Computed values

crystal, symmetry, system, theory, total magnetic moment per atom [μB/atom]
Ni2Rh5, "I4/mmm, No. 139", at 2 GPa, optPBE-vdW, 0.00
Sr2RuZnO6, C2/m, -, HSE06 hybrid DFT, 0.20
Ag3NiCo2, "P3m1, No. 156", +2% (0001) biaxial strain, r2SCAN meta-GGA, 0.75
PtFe7, "I4/mmm, No. 139", -, optB86b-vdW, 2.35
Cr2FeSrO8, "P-3m1, No. 164", uniaxially strained by +2% along [11-20], optB88-vdW+U, 0.33
Ga2Rh4VMg, "P4/mmm, No. 123", -, DFT (PBEsol), 0.09
Cu2Au8Mn, "C2/m, No. 12", +0.75% (100) biaxial strain, r2SCAN meta-GGA, 0.39
CrUBa2O6, "P4/mmm, No. 123", "67% unlike-species pairs, P4/mmm ordering", PBEsol+SOC, 0.38